| formula | symmetry | method | remark | result |
|---|---|---|---|---|
| InSb2Se4Br | C2/m, No. 12 | vdW-DF3-opt2 | - | formation energy -0.41 eV/atom |
| half-Heusler DyNiSb | - | r2SCAN+rVV10, corrected for spin-orbit coupling | 4f levels left out | calculated least direct gap 1.27 eV |